formula  case  method  remark  intrinsic coercive field from the path's steepest slope (forward) [MV/cm]  intrinsic coercive field from the path's steepest slope (backward) [MV/cm]
polar Pca2₁ HfO<sub>2</sub> with cation-site fractions of 6.25% Al and 6.25% Ta  Hf<sub>28</sub>Al<sub>2</sub>Ta<sub>2</sub>O<sub>64</sub> SQS (one configuration), (001) film strained biaxially by -2%, collective polarization reversal with role reversal of polar and spacer layers  r2SCAN meta-GGA  the same calculation in r2SCAN+rVV10 missed its lab check; real films switch at far lower fields  17.6  15.6
polar orthorhombic (Pca21) ZrO2 with Sn on 6.25% of the cation sites  (111) film at -2% biaxial strain, one quasi-random Zr30Sn2O64 cell, uniform polarization reversal through the tetragonal structure  r2SCAN+rVV10  this method missed its lab check; real films switch at far lower fields  9.5  7.2
polar orthorhombic (Pca21) Hf0.75Zr0.25O2 with Mg on 6.25% of the cation sites and compensating vacancies on 3.12% of the O sites  stress-free, one quasi-random Hf23Zr7Mg2O62 cell, uniform polarization reversal with oxygen crossing the cation planes, through Pbcm  r2SCAN meta-GGA  the same calculation in r2SCAN+rVV10 missed its lab check; real films switch at far lower fields  21.8  16.6
polar orthorhombic Hf<sub>0.5</sub>Zr<sub>0.5</sub>O<sub>2</sub> (space group 29) with cation-site Lu at 6.25% and compensating O vacancies on 1.56% of the O sublattice  (111) thin film, in-plane biaxial strain +2%, one Hf<sub>15</sub>Zr<sub>15</sub>Lu<sub>2</sub>O<sub>63</sub> quasirandom supercell, homogeneous ferroelectric switching along the Pbcm path in which O²⁻ penetrates the cation planes  DFT (PBEsol)  the same calculation in r2SCAN+rVV10 missed its lab check; real films switch at far lower fields  18.9  17.7
polar Pca2₁ ZrO<sub>2</sub> with cation-site fractions of 3.12% Sr and 3.12% W  zero external stress, single Zr<sub>30</sub>SrWO<sub>64</sub> SQS cell, concerted ferroelectric switching by O migration across the cation layers via Pbcm  r2SCAN meta-GGA  the same calculation in r2SCAN+rVV10 missed its lab check; real films switch at far lower fields  14.9  15.8
polar orthorhombic Hf<sub>0.5</sub>Zr<sub>0.5</sub>O<sub>2</sub> (space group 29) with cation-site Y at 12.5% and compensating O vacancies on 3.12% of the O sublattice  (001) thin film, in-plane biaxial strain 0%, one Hf<sub>14</sub>Zr<sub>14</sub>Y<sub>4</sub>O<sub>62</sub> quasirandom supercell, homogeneous ferroelectric switching along the Pbcm path in which O²⁻ penetrates the cation planes  r2SCAN meta-GGA  the same calculation in r2SCAN+rVV10 missed its lab check; real films switch at far lower fields  21.4  30.1
polar orthorhombic (Pca21) ZrO2 with Sr on 6.25% of the cation sites and W on 6.25% of the cation sites  stress-free, one quasi-random Zr28Sr2W2O64 cell, uniform polarization reversal through the tetragonal structure  r2SCAN meta-GGA  the same calculation in r2SCAN+rVV10 missed its lab check; probably an upper bound; real films switch at far lower fields  3.3  5.0
polar orthorhombic (Pca21) HfO2 with La on 6.25% of the cation sites and compensating vacancies on 1.56% of the O sites  (111) film at +1% biaxial strain, one quasi-random Hf30La2O63 cell, uniform polarization reversal through the tetragonal structure  DFT (PBEsol)  the same calculation in r2SCAN+rVV10 missed its lab check; real films switch at far lower fields  11.9  9.7
polar orthorhombic (Pca21) HfO2 with Ce on 12.5% of the cation sites  (111) film at +2% biaxial strain, one quasi-random Hf28Ce4O64 cell, uniform polarization reversal with the polar and spacer layers swapping roles  r2SCAN+rVV10  this method missed its lab check; another path to the same state is lower; real films switch at far lower fields  12.7  11.9
ferroelectric orthorhombic ZrO<sub>2</sub> (space group Pca21) with 1.56% of the anion sites occupied by Se  free of stress, Zr<sub>32</sub>O<sub>63</sub>Se per cell, coherent 180° polarization switching through the tetragonal (t) phase  r2SCAN+rVV10  this method missed its lab check; the tetragonal structure is distorted; real films switch at far lower fields  11.3  12.8
polar orthorhombic (Pca21) Hf0.5Zr0.5O2 with Sr on 6.25% of the cation sites and compensating vacancies on 3.12% of the O sites  (111) film at -2% biaxial strain, one quasi-random Hf15Zr15Sr2O62 cell, uniform polarization reversal with oxygen crossing the cation planes, through Pbcm  DFT-LDA  the same calculation in r2SCAN+rVV10 missed its lab check; real films switch at far lower fields  15.7  18.6
Zn/Zr co-substituted wurtzite AlN with cation-site fractions of 16.7% Zn and 16.7% Zr  uniform switching path through layered-hexagonal, (0001) film, ε<sub>biax</sub> = +1%, one quasirandom Al<sub>32</sub>Zn<sub>8</sub>Zr<sub>8</sub>N<sub>48</sub> cell  r2SCAN+rVV10  this method missed its lab check; real films switch at far lower fields  23.5  23.1
w-ZnO:Cd with Cd at 25% of cation sites  uniform switching path through layered-hexagonal, (0001) film, ε<sub>biax</sub> = +2%, one quasirandom Zn<sub>36</sub>Cd<sub>12</sub>O<sub>48</sub> cell  r2SCAN meta-GGA  the same calculation in r2SCAN+rVV10 missed its lab check; real films switch at far lower fields  17.9  17.8
polar orthorhombic Hf<sub>0.5</sub>Zr<sub>0.5</sub>O<sub>2</sub> (space group 29) with cation-site Sr at 3.12% and compensating O vacancies on 1.56% of the O sublattice  (001) thin film, in-plane biaxial strain +2%, one Zr<sub>16</sub>Hf<sub>15</sub>SrO<sub>63</sub> quasirandom supercell, homogeneous ferroelectric switching along the Pbcm path in which O²⁻ penetrates the cation planes  DFT (PBEsol)  the same calculation in r2SCAN+rVV10 missed its lab check; real films switch at far lower fields  16.1  16.1
polar orthorhombic (Pca21) Hf<sub>0.5</sub>Zr<sub>0.5</sub>O<sub>2</sub> with N on 3.12% of the anion sites and compensating vacancies on 1.56% of the O sites  (111)-oriented film at 0% epitaxial strain, biaxial, one Hf<sub>16</sub>Zr<sub>16</sub>O<sub>61</sub>N<sub>2</sub> special quasirandom structure, uniform switching through the t-phase  DFT-LDA  the same calculation in r2SCAN+rVV10 missed its lab check; real films switch at far lower fields  11.8  8.6
polar orthorhombic (Pca21) ZrO2 with Er on 6.25% of the cation sites and compensating vacancies on 1.56% of the O sites  (001) film at +2% biaxial strain, one quasi-random Zr30Er2O63 cell, uniform polarization reversal with oxygen crossing the cation planes, through Pbcm  DFT (PBEsol)  the same calculation in r2SCAN+rVV10 missed its lab check; real films switch at far lower fields  15.2  14.4
wurtzite GaN with Ca on 8.33% of the cation sites and Zr on 8.33% of the cation sites  (0001) film at -2% biaxial strain, one quasi-random Ga40Ca4Zr4N48 cell, uniform polarization reversal through the layered hexagonal structure  DFT (PBEsol)  the same calculation in r2SCAN+rVV10 missed its lab check; real films switch at far lower fields  41.5  40.6
polar orthorhombic Hf<sub>0.5</sub>Zr<sub>0.5</sub>O<sub>2</sub> (space group 29) with cation-site Ho at 6.25% and compensating O vacancies on 1.56% of the O sublattice  zero external stress, single Hf<sub>15</sub>Zr<sub>15</sub>Ho<sub>2</sub>O<sub>63</sub> SQS cell, concerted ferroelectric switching by O migration across the cation layers via Pbcm  r2SCAN+rVV10  this method missed its lab check; real films switch at far lower fields  17.3  15.8
polar orthorhombic Hf<sub>0.75</sub>Zr<sub>0.25</sub>O<sub>2</sub> (space group 29) with cation-site Y at 12.5% and compensating O vacancies on 3.12% of the O sublattice  stress-free, one SQS (Hf<sub>21</sub>Zr<sub>7</sub>Y<sub>4</sub>O<sub>62</sub>), homogeneous switching, polar layers become spacers and spacers become polar  DFT-LDA  the same calculation in r2SCAN+rVV10 missed its lab check; real films switch at far lower fields  7.3  3.8
wurtzite AlN alloyed with Ca at 2.08% of the metal sites and O at 2.08% of the non-metal sites  zero stress, single Al<sub>47</sub>CaN<sub>47</sub>O SQS, homogeneous polarization switching via the nonpolar h-BN-like phase  DFT-LDA  the same calculation in r2SCAN+rVV10 missed its lab check; real films switch at far lower fields  26.8  26.8
wurtzite Al0.67Sc0.33N with Ca on 8.33% of the cation sites and Si on 8.33% of the cation sites  stress-free, one quasi-random Al24Sc16Si4Ca4N48 cell, uniform polarization reversal through the layered hexagonal structure  DFT-LDA  the same calculation in r2SCAN+rVV10 missed its lab check; real films switch at far lower fields  10.5  9.4
Pca2₁ Hf<sub>0.75</sub>Zr<sub>0.25</sub>O<sub>2</sub> with 6.25% Si on the cation sites  zero external stress, single Hf<sub>23</sub>Zr<sub>7</sub>Si<sub>2</sub>O<sub>64</sub> SQS cell, concerted ferroelectric switching by O migration across the cation layers via Pbcm  DFT (PBEsol)  the same calculation in r2SCAN+rVV10 missed its lab check; real films switch at far lower fields  20.4  20.4
wurtzite AlN with Mg on 16.7% of the cation sites and Si on 16.7% of the cation sites  (0001) film at -3% biaxial strain, one quasi-random Al32Mg8Si8N48 cell, uniform polarization reversal through the layered hexagonal structure  r2SCAN meta-GGA  the same calculation in r2SCAN+rVV10 missed its lab check; real films switch at far lower fields  55.5  56.9
oxygen-doped wurtzite AlN (6.25% of the anion sites) with 2.08% compensating cation vacancies  (0001) film at 0% biaxial strain, Al47N45O3 cell, uniform polarization reversal through the layered hexagonal structure  DFT (PBEsol)  the same calculation in r2SCAN+rVV10 missed its lab check; real films switch at far lower fields  35.3  35.3
polar Pca2₁ ZrO<sub>2</sub> with cation-site fractions of 6.25% La and 6.25% Nb  (001)-oriented film at -2% epitaxial strain, biaxial, one Zr<sub>28</sub>La<sub>2</sub>Nb<sub>2</sub>O<sub>64</sub> special quasirandom structure, uniform switching through the t-phase  DFT-LDA  the same calculation in r2SCAN+rVV10 missed its lab check; real films switch at far lower fields  7.3  8.1
wurtzite ZnO with Be on 8.33% of the cation sites  (0001) film at 0% biaxial strain, one quasi-random Zn44Be4O48 cell, uniform polarization reversal through the layered hexagonal structure  r2SCAN+rVV10  this method missed its lab check; real films switch at far lower fields  30.5  30.6
polar orthorhombic Hf<sub>0.5</sub>Zr<sub>0.5</sub>O<sub>2</sub> (space group 29) with cation-site Ca at 6.25% and compensating O vacancies on 3.12% of the O sublattice  Hf<sub>15</sub>Zr<sub>15</sub>Ca<sub>2</sub>O<sub>62</sub> SQS (one configuration), (001) film strained biaxially by -2%, collective polarization reversal with role reversal of polar and spacer layers  r2SCAN meta-GGA  the same calculation in r2SCAN+rVV10 missed its lab check; real films switch at far lower fields  8.0  3.1
polar orthorhombic HfO<sub>2</sub> (space group 29) with cation-site Sr at 6.25% and compensating O vacancies on 3.12% of the O sublattice  (001) thin film, in-plane biaxial strain 0%, one Hf<sub>30</sub>Sr<sub>2</sub>O<sub>62</sub> quasirandom supercell, homogeneous ferroelectric switching along the Pbcm path in which O²⁻ penetrates the cation planes  r2SCAN meta-GGA  the same calculation in r2SCAN+rVV10 missed its lab check; real films switch at far lower fields  19.1  19.1
polar orthorhombic Hf<sub>0.5</sub>Zr<sub>0.5</sub>O<sub>2</sub> (space group 29) with cation-site Er at 6.25% and compensating O vacancies on 1.56% of the O sublattice  (001) thin film, in-plane biaxial strain -2%, one Hf<sub>15</sub>Zr<sub>15</sub>Er<sub>2</sub>O<sub>63</sub> quasirandom supercell, homogeneous ferroelectric switching along the Pbcm path in which O²⁻ penetrates the cation planes  DFT (PBEsol)  the same calculation in r2SCAN+rVV10 missed its lab check; real films switch at far lower fields  18.8  18.1
polar orthorhombic HfO<sub>2</sub> (space group 29) with cation-site Be at 3.12% and compensating O vacancies on 1.56% of the O sublattice  (001)-oriented film at 0% epitaxial strain, biaxial, one Hf<sub>31</sub>BeO<sub>63</sub> special quasirandom structure, uniform switching through the t-phase  r2SCAN meta-GGA  the same calculation in r2SCAN+rVV10 missed its lab check; the tetragonal structure is distorted; real films switch at far lower fields  12.7  13.6
polar Pca2₁ Hf<sub>0.5</sub>Zr<sub>0.5</sub>O<sub>2</sub> with cation-site fractions of 3.12% Ge and 3.12% Ti  zero external stress, single Hf<sub>15</sub>Zr<sub>15</sub>GeTiO<sub>64</sub> SQS cell, concerted ferroelectric switching by O migration across the cation layers via Pbcm  r2SCAN+rVV10  this method missed its lab check; real films switch at far lower fields  16.0  15.7
wurtzite AlN with Zn on 8.33% of the cation sites and Hf on 8.33% of the cation sites  (0001) film at +3% biaxial strain, one quasi-random Al40Zn4Hf4N48 cell, uniform polarization reversal through the layered hexagonal structure  DFT (PBEsol)  the same calculation in r2SCAN+rVV10 missed its lab check; real films switch at far lower fields  15.6  15.9